First-principles data

clean (010) surface of β-Ga2O3, surface O atom (bonded to 2 Ga, and to Mo of the adsorbate; 0.2 Å below the adsorbate-free surface's top heavy atom) beside reacted MoF6 (split into F4Mo (on Ga and O) and 2 × F (on Ga)), surface coverage 0.73 nm⁻² by r2SCAN on r2SCAN+rVV10 geometries (remark: the surface is metastable, as it has a lower form; other products may be lower; less sure, as electrons probably drifted into a level that the hole pulls down) → Bader charge of O with the core hole (hole charge included) -0.70 e
reaction Ir(cod)(Cp)* → Ir(cyclo[CCH2CH2CHCHCH2CH2CH])(Cp)* + H* on Ir(111) precovered with 5.6 NH per nm², 1.61 nm² cell, cod: 1,5-cyclooctadiene by optB88-vdW//rev-vdW-DF2 (remark: the same calculation in rev-vdW-DF2 missed its lab check on clean surfaces' barriers; the layer has a lower arrangement that the search missed; the layer rearranges into a higher form than its reference, and a lower one may exist; the search may have missed a lower arrangement of the layer; it binds differently on the clean surface) → change in transition-state energy from the clean surface, with both energies relative to the gas 0.85 eV